DFT results

Within r2SCAN+U, rhombohedral Sr6Ni5O15 (R32, #155) is found to have a theoretical least direct gap of 1.24 eV.
Sc2Ge2O7 (Fd-3m) was studied in DFT-HSE06, where its theoretical least direct gap equals 5.74 eV and its theoretical band gap with spin-orbit coupling equals 5.63 eV.
tetragonal Zn2AlTaN4 (I-4, #82) was studied in DFT-HSE06, where its theoretical least direct gap equals 4.61 eV, its density equals 6.81 g/cm³ and its energy above competing phases equals 5 meV/atom.
hexagonal RbBeP (P63/mmc, #194) was studied in DFT-HSE06, where its theoretical least direct gap equals 1.72 eV.